Calculated properties

1. silicon dangling bond with two N neighbors and one O neighbor, near the interface between Si(001) and Si2N2O, 3.5 Å into the amorphous Si2N2O from interface 1, total charge 0, reaction: Si-H + HF → Si-F + H2: r2SCAN+rVV10 (remark: one path at one site in one model; not checked against measurements) initial state (IS) energy with the noninteracting neutral passivated defect and HF gas molecule as the reference -0.28 eV, saddle-point energy measured from the neutral passivated site and a gas-phase HF molecule at infinite separation 1.14 eV, energy of the separated products relative to the separated reactants -1.39 eV
2. Si dangling bond (three O back bonds) near the interface of SiO2 with the polar faces of 4H-SiC, 4.6 Å into the amorphous SiO2 from interface 1, the Si face, (0001), of 4H-SiC against SiO2, total charge 0, reaction: Si-H + HF → Si-F + H2: RPBE (remark: one path at one site in one model; not checked against measurements) initial state (IS) energy with the noninteracting neutral passivated defect and HF gas molecule as the reference 0.06 eV, saddle-point energy measured from the neutral passivated site and a gas-phase HF molecule at infinite separation 1.63 eV, energy of the reaction end point, taking the isolated charge-neutral passivated site plus HF(g) as zero -0.85 eV, energy of the separated products relative to the separated reactants -1.12 eV
3. near-interface Si dangling bond backed by three O, SiO2 on Si0.75Ge0.25(001) strained to Si, 3.6 Å into the amorphous SiO2 from interface 2, total charge 0, reaction: Si-H + HF → Si-F + H2: RPBE (remark: one path at one site in one model; not checked against measurements) initial state (IS) energy with the noninteracting neutral passivated defect and HF gas molecule as the reference -0.03 eV, saddle-point energy measured from the neutral passivated site and a gas-phase HF molecule at infinite separation 1.52 eV, energy of the separated products relative to the separated reactants -1.20 eV